Q: What does r2SCAN+rVV10 give for a top Al atom (originally bonded to 3 O) carrying 1 acnac (the surface has 1 H on its O atoms; acnac = 4-iminopent-2-en-2-olate) on bare α-Al2O3(0001) (1.37 nm² cell)?
A: The Bader charge of the Al atom is 2.59 e, the total Bader charge of the ligands is -0.85 e, the outward displacement of the Al atom is 0.51 Å, the length of the Al atom's shortest bond to the surface is 1.72 Å and the number of the Al atom's remaining bonds to the surface is 3.

Q: What does r2SCAN+rVV10 give for a top Al atom (originally bonded to 5 F) carrying 1 acac (the surface has 1 F fewer) on amorphous-state AlF3 (1.39 nm² surface cell) (remark: one site of one small amorphous model)?
A: The Bader charge of the Al atom is 2.64 e, the total Bader charge of the ligands is -0.83 e, the outward displacement of the Al atom is 0.14 Å, the length of the Al atom's shortest bond to the surface is 1.81 Å and the number of the Al atom's remaining bonds to the surface is 4.